gas-phase dissociative electron attachment e⁻ + SbCl2(OtBu) → SbCl2 + OtBu⁻ by PBE0-D3(BJ)//ωB97X-D3(BJ) (remark: not checked against measurements) -> thermochemical threshold E_th(0 K) 1.31 eV
gas-phase dissociative ionization e⁻ + Co(MeCp)(C4H6) → Co(MeCp)⁺ + 1,3-C4H6 + 2 e⁻, ligand: butadiene by B2GP-PLYP-D3(BJ)//ωB97X-D3(BJ) (remark: not checked against measurements; the double hybrid and the other functionals disagree) -> thermochemical threshold E_th(0 K) 10.37 eV